{"compound": "bcc Au (110)", "system": "film thickness 11.5 Å", "method": "PBE+rVV10L", "calculated band-gap energy [eV]": 0.00, "experiment": "bulk Au (Fm-3m): band gap = 0 eV (a metal, no gap)"}
{"compound": "BiSbSe3", "space_group": "R3m", "system": "sheet, 2 layers", "method": "HSE06 hybrid DFT", "calculated band-gap energy [eV]": 0.69}
{"compound": "GaScP2", "space_group": "P-4m2", "method": "HSE06 hybrid DFT", "calculated band-gap energy [eV]": 1.48}
{"compound": "HfTaV4", "space_group": "R-3m", "method": "DFT (PBEsol)", "calculated band-gap energy [eV]": 0.00}
{"compound": "PbCdSe2 (100)", "space_group": "Pmn2_1", "system": "film thickness 8.1 Å", "method": "DFT (PBE)", "calculated band-gap energy [eV]": 1.23}
{"compound": "SrCa4S5", "space_group": "R-3m", "method": "r2SCAN meta-GGA", "calculated band-gap energy [eV]": 2.73}
{"compound": "Al2GeSiO7 (010)", "space_group": "Cm", "system": "film thickness 11.8 Å", "method": "HSE06@PBE", "calculated band-gap energy [eV]": 4.77}
{"compound": "TaNb2C3", "space_group": "I4/mmm", "system": "(001) surface, 13.5 Å film", "method": "DFT (PBEsol)", "calculated band-gap energy [eV]": 0.00}
{"compound": "AuCuSb (010)", "space_group": "Pmm2", "system": "film thickness 10.5 Å", "method": "r2SCAN+SOC", "calculated band-gap energy [eV]": 0.00}
{"compound": "MgZn2Te3", "space_group": "P3m1", "method": "PBE+D3(BJ)", "calculated band-gap energy [eV]": 1.41}
{"compound": "HfSiC2", "space_group": "R3m", "system": "(11-20) surface, 8.3 Å film", "method": "HSE06@PBE", "calculated band-gap energy [eV]": 1.42}
{"compound": "Mg3Zn2O5", "system": "(100)-oriented film, approx. thickness: 13 Å, orientation: {211} (parent cubic basis), substitution: Sn for outermost Zn", "method": "DFT (PBEsol)", "calculated band-gap energy [eV]": 0.72}
{"compound": "LiLa2RuO6", "space_group": "P21/c", "system": "(010) surface, 11.6 Å film", "method": "optB88-vdW", "remark": "not the ground state", "calculated band-gap energy [eV]": 0.34}
{"compound": "PdSi (001)", "space_group": "P4/nmm", "system": "film thickness 10.1 Å", "method": "r2SCAN meta-GGA", "calculated band-gap energy [eV]": 0.00, "experiment": "bulk PdSi (B31, Pnma): band gap = 0 eV (a metal, no gap)"}
{"compound": "InAl2P3", "system": "(010)-oriented film, approx. thickness: 12 Å, orientation: {110} (parent cubic basis), substitution: N for outermost P", "method": "DFT (PBE)", "calculated band-gap energy [eV]": 0.53}
{"compound": "Cs2LiInCl6", "space_group": "Fm-3m", "method": "HSE06@PBE", "calculated band-gap energy [eV]": 4.30}